CdThV$_{2}$O$_{8}$ (I-4m2) was studied in r2SCAN+rVV10, where its mass per unit volume equals 5.74 g cm⁻³, its energy relative to competing phases equals -19 meV/atom and its cohesive energy equals 6.20 eV/atom.
L21-Ni$_{2}$TiAl was studied in r2SCAN, where its mass per unit volume equals 6.39 g cm⁻³, its cohesive energy equals 5.03 eV/atom and its total density of states (TDOS) at E$_{F}$ equals 0.83 per eV per atom. In the lab, it shows a density of 6.38 g/cm³ (DO3).
Ir$_{2}$Sb (Fd-3m) was studied in PBE, where its mass per unit volume equals 15.46 g cm⁻³, its energy relative to competing phases equals 623 meV/atom, its cohesive energy equals 5.34 eV/atom and its total density of states (TDOS) at E$_{F}$ equals 1.02 per eV per atom.
Within r2SCAN, DyRe$_{2}$SiC (Cmcm) is found to have a mass per unit volume of 12.37 g cm⁻³, an energy relative to competing phases of -29 meV/atom and a total density of states (TDOS) at E$_{F}$ of 0.43 per eV per atom.
Within r2SCAN, KBiCo$_{2}$O$_{6}$ (P-31m) (non-spin-polarized) is found to have a mass per unit volume of 5.02 g cm⁻³ and a cohesive energy of 4.22 eV/atom.
Within r2SCAN+D4, sulvanite-type copper tantalum telluride is found to have a mass per unit volume of 7.06 g cm⁻³.
LuCu$_{2}$ScO$_{4}$ (Pnnm) (non-spin-polarized) was studied in r2SCAN, where its mass per unit volume equals 6.28 g cm⁻³ and its cohesive energy equals 6.01 eV/atom.
Pb$_{4}$Bi$_{3}$Te$_{9}$ (R-3m) was studied in r2SCAN, where its mass per unit volume equals 7.58 g cm⁻³, its energy relative to competing phases equals 38 meV/atom, its cohesive energy equals 2.75 eV/atom and its total density of states (TDOS) at E$_{F}$ equals 0.27 per eV per atom.
Within r2SCAN, InAsO$_{4}$ (indium arsenate) (Pnma) is found to have a mass per unit volume of 5.25 g cm⁻³ and a cohesive energy of 4.36 eV/atom.
Within PBE, Pa$_{3}$O$_{4}$N$_{2}$Cl (R-3m) is found to have a mass per unit volume of 9.11 g cm⁻³, an energy relative to competing phases of -67 meV/atom and a cohesive energy of 7.38 eV/atom.
Within r2SCAN, ZrAl$_{2}$C$_{2}$ (P6$_{3}$/mmc) is found to have a mass per unit volume of 4.20 g cm⁻³, a cohesive energy of 6.05 eV/atom and a total density of states (TDOS) at E$_{F}$ of 0.079 per eV per atom.
Within PBEsol, BaSi4O9 (P-6c2) is found to have a mass per unit volume of 3.80 g cm⁻³.
Within r2SCAN+rVV10, PbZn4Sn3O12 (P1) is found to have a mass per unit volume of 7.41 g cm⁻³, an energy relative to competing phases of 23 meV/atom and a cohesive energy of 4.40 eV/atom.
cubic Pa1 Pd2 Sn1 (Fm$\bar{3}$m) was studied in r2SCAN, where its mass per unit volume equals 11.69 g cm⁻³, its energy relative to competing phases equals 33 meV/atom, its cohesive energy equals 5.08 eV/atom and its total density of states (TDOS) at E$_{F}$ equals 0.47 per eV per atom.
CrBrCl$_{2}$ (C2/m) was studied in r2SCAN+rVV10, where its mass per unit volume equals 3.57 g cm⁻³, its energy relative to competing phases equals 1 meV/atom and its cohesive energy equals 3.38 eV/atom.
Within r2SCAN, CsBa$_{3}$Pb$_{2}$F$_{11}$ (Cm) is found to have a mass per unit volume of 5.43 g cm⁻³, an energy relative to competing phases of 38 meV/atom and a cohesive energy of 4.72 eV/atom.